{"compound": "[ReO₃(OH)(H₂O)]⁰(aq)", "system": "distorted trigonal bipyramidal, singlet", "method": "ωB97M-V/SMD//B3LYP-D4 with no outer waters", "smallest Wiberg bond order between Re and an oxo ligand": 1.51, "highest Re–oxo Wiberg bond order": 1.60, "WBO(Re–OH)": 0.75, "Re–O(H2O) WBI": 0.16}